Calculated properties

gas-phase dissociation WF5(OtBu)⁻ → WF4(OtBu) + F⁻ / ωB97M-V//ωB97X-D3(BJ) (remark: not checked against measurements) / E_diss at 0 K 4.07 eV
dissociation of adsorbed TiH(NH)F into adsorbed TiH(NH) and F on the N/Ti-terminated TiN(100) surface / rev-vdW-DF2 (remark: this method puts whole depositions too far uphill) / reaction energy at infinite separation of the adsorbed species 1.28 eV
N on an outer site of S in free-standing monolayer TiS3 / HSE06 / most positive stable charge state 0.00 e / most negative thermodynamically stable charge -1 e
a-In–Ga–Zn–O with cation ratio In:Ga:Zn = 3:1:1, O atom (bonded to 3 In; to 3 In and 1 Zn without the defect; 2.49 Å from the defect) at an O vacancy (charge +2; the missing O was bonded to 2 In and 1 Ga; nearest metals Ga at 1.9 Å, In at 2.2 Å, In at 2.2 Å, In at 3.4 Å and In at 3.8 Å) / r2SCAN (remark: such values missed their lab check; a learned potential made the glass; includes a lasting rearrangement of the glass) / ¹⁷O NMR quadrupolar coupling parameter C_Q -2.96 MHz / quadrupolar asymmetry parameter η_Q 0.61
loss of one H atom from adsorbed AlH3Br to the surface, forming AlH2Br* and H*, on Al-terminated Al3Ti(110) / RPBE//rev-vdW-DF2 / transition-state energy relative to the adsorbed reactant 0.14 eV
HCHO_ad → CH2_ad + O_ad on Al-terminated γ-TiAl (110) / r2SCAN+rVV10//rev-vdW-DF2 (remark: not checked against measurements; the slab's lower magnetic state isn't used) / reaction energy at infinite separation of the adsorbed species -1.89 eV
gaseous InHMe2⁺, doublet, cation of: hydridodimethylindium / ωB97X-D3(BJ) / In–H distance (center to ligand) 1.671 Å / distance from the In centre to the nearest ligand C atom 2.088 Å / maximum In–C distance (central atom to ligand) 2.581 Å / C–In–C valence angle 98 deg / smallest ∠(C–In–H) 96 deg / largest C–In–H bond angle 167 deg
wurtzite CdS in P63mc, Al on Cd's site / HSE06 + a hydrogenic model with r2SCAN's band mass (remark: this method missed its lab check) / charge-state transition level (+/0) referenced to the VBM 2.20 eV / charge-state transition level (+/0) under the CBM 0.03 eV [lab value: CdS (P63mc): defect level below the conduction band = 0.03 eV (for Al, donor, on Cd site), defect level below the conduction band = 33 meV (for Al, donor, cation site)]
alpha-quartz silicon(IV) oxide, Va_O–P_Si complex, charge -1, atom: P with 2 O at 1.67 to 1.68 Å and 1 Si at 2.33 Å, part of the defect / PBEsol ΔSCF on r2SCAN geometries (remark: such values missed their lab check, which had only other elements) / ΔE_B(P 2p) relative to P_Si (q = +1) -6.15 eV
fluorite-type cobalt disilicide, orientation-averaged, single crystal, diffuse surface scattering (p = 0) / PBEsol + a Boltzmann size-effect model (remark: not checked against measurements; its bulk resistivity comes from a calculation that missed its lab check) / square-wire resistivity at 295 K and 5 nm linewidth 27.0 μΩ-cm / square-wire resistivity at 295 K and 10 nm linewidth 17.8 μΩ-cm / square-wire resistivity at 295 K and 20 nm linewidth 13.2 μΩ-cm / square-wire resistivity at 295 K and 50 nm linewidth 10.5 μΩ-cm
a-In-Zn-O (cation ratio In:Zn = 1:1), O atom (bonded to 2 In and 2 Zn; to 4 Zn without the defect; 1.55 Å from the defect) at an O vacancy holding one H (charge +1; as H on metal; the missing O was bonded to 3 In and 1 Zn; nearest metals In at 2.0 Å, In at 2.3 Å, In at 2.5 Å, Zn at 2.6 Å and Zn at 2.6 Å) / HSE06 on r2SCAN geometries (remark: such values missed their lab check; a learned potential made the glass) / ¹⁷O NMR quadrupolar coupling parameter C_Q -2.02 MHz
CH3OH/MoSi2(10-11) (hexagonal phase, Si termination) / rev-vdW-DF2 (remark: this method missed its lab check) / adsorption energy E_ads (negative = bound) -0.63 eV / reaction energy to form it from the gases CH4, H2O and H2 0.54 eV